Simulation summary

Within DFT-r2SCAN, the (010) surface of LaVO3 (Pnma) is found to have a surface energy σ of 1.42 J/m².